Simulation summary

crystal  symmetry  system  theory  result
rhombohedral RbLaTl₂Br₆  R3  -  r2SCAN  computed band gap 3.85 eV
Mg2AuAg  Fm-3m  started as Fm-3m  LAK  computed band gap 0.00 eV
trigonal LaIrBiO₆  P312  -  r2SCAN  lowest optical phonon at the zone centre (negative if imaginary) 76.70 cm⁻¹
rhombohedral ordered AlAs₀.₂₅Sb₀.₇₅  R3m  -  HSEsol+SOC  computed band gap 0.81 eV
rhombohedral La₂CoSn  R3m  -1.6% equibiaxial strain in (112̄0)  r2SCAN  lowest optical phonon at the zone centre (negative if imaginary) 79.65 cm⁻¹
rhombohedral CsCd₂BO₃Cl₂  R32  -  PBEsol  elastic constant C33 20.71 GPa; elastic constant C44 4.10 GPa; highest zone-centre vibration of the computed cell 1221 cm⁻¹; Poisson's ratio (Hill average) 0.350; longitudinal speed of sound in a polycrystal 3.210 km/s; transverse speed of sound in a polycrystal 1.540 km/s
tetragonal TiNbMoZn  P4mm  uniaxial strain ε = -1% along [001]  PBEsol  density of states within about 0.2 eV of the Fermi level 0.823 states/eV per atom; mean Fermi velocity 2.924 10⁵ m/s; energy relative to the unstrained cell 0.710 meV/atom; uniaxial stress, positive in tension -1.708 GPa
Ga3In2P4Sb  Imm2  -  PET-MAD-S 1.6 (machine-learned potential)  elastic Debye temperature 314.0 K